Simulation summary

According to rev-vdW-DF2, the band of the antisymmetric Si-N stretch of NH bonded to two Si (one mode per cell) at the reacting site before the step N-H* + Hf(OMe)4 → N-Hf(OMe)3* + MeOH on β-Si3N4(0001) with NH2 and NH coverages of 6.0 and 6.0 nm⁻² (cell area 1.5 nm²) (remark: such values missed their lab check in r2SCAN+rVV10; less sure, as it couples to atoms that were held) has a harmonic normal-mode frequency of 927 1/cm.
At the harmonic transition-state theory on optB88-vdW//rev-vdW-DF2 level, the reaction HCN* → CH* + N* on Si-terminated hexagonal MoSi2(10-11) (remark: the same calculation in rev-vdW-DF2 missed its lab check on barriers; a much lower path may exist) shows a log10(k_f/s⁻¹) at 200 °C of -4.7, a log10(k_f/s⁻¹) at 300 °C of -1.5, a log10(k_f/s⁻¹) at 400 °C of 0.7, a 300 °C reverse rate constant per site at unit coverages, log10(k/s⁻¹) of -0.9 and a common logarithm of the reaction probability per molecule striking the surface from the gas at 300 °C of -1.8.
At the HSE06 on r2SCAN geometries level, slip by 1/6[11-2] on (111) in BAs in F-43m, cubic (glide set, p-type, free carriers 2×10²⁰ /cm³) (remark: not checked against measurements) shows a γ_us (normal relaxation only) of 2515 mJ/m² and a generalized stacking fault energy (GSFE) at the end of the slip path, relaxed only normal to the fault plane of 51.8 mJ/m².
At the rev-vdW-DF2 level, SiClI2(ads) on Si-terminated TiSi2(111), C54 phase shows a net QTAIM charge on the adsorbate of -0.48 e, an adsorption-induced work function shift Δφ for a surface area of 1.36 nm² per adsorbate of 0.46 eV and a highest harmonic vibrational frequency of the adsorbate of 443 1/cm.